Calculations on clathrate-I Na₄Si₂₃ with r²SCAN yield a shear elastic modulus of 51 GPa and a Young's modulus of elasticity of 127 GPa. Calculations on I-copper tungsten sulfide with r²SCAN+rVV10 yield a shear elastic modulus of 22 GPa and a Young's modulus of elasticity of 53 GPa. Calculations on hexagonal NiPrZn (space group P-62m, #189) with r²SCAN yield a shear elastic modulus of 29 GPa and a Young's modulus of elasticity of 77 GPa. With r²SCAN, we obtain for tetragonal NbO₆Ti₂ (space group P4₂/mnm, #136) a shear elastic modulus of 107 GPa and a Young's modulus of elasticity of 277 GPa. With r²SCAN+U, we obtain for triclinic O₁₀SrV₄ (space group P-1, #2) a shear elastic modulus of 46 GPa and a Young's modulus of elasticity of 119 GPa. Calculations on tetragonal BaSrZn (space group P4/nmm, #129) with r²SCAN+rVV10 yield a shear elastic modulus of 11 GPa and a Young's modulus of elasticity of 28 GPa. Calculations on BaPr2NiO5 (space group Immm) with r²SCAN+U yield a shear elastic modulus of 60 GPa and a Young's modulus of elasticity of 155 GPa. Calculations on tetragonal CoFe₈O₁₆Zn₃ (space group P-4m2, #115) with r²SCAN+U yield a shear elastic modulus of 75 GPa and a Young's modulus of elasticity of 197 GPa. Calculations on orthorhombic nickel diselenide with PBEsol yield a shear elastic modulus of 36 GPa and a Young's modulus of elasticity of 97 GPa. With r²SCAN, we obtain for orthorhombic Cu₂S₃Si (space group Cmc2₁, #36) a shear elastic modulus of 40 GPa and a Young's modulus of elasticity of 104 GPa. With PBEsol, we obtain for chalcopyrite ZnGeSb2 (space group I-42d) a shear elastic modulus of 28 GPa and a Young's modulus of elasticity of 72 GPa. Calculations on tetragonal AlInS₄Zn (space group I-4, #82) with r²SCAN yield a shear elastic modulus of 25 GPa and a Young's modulus of elasticity of 63 GPa.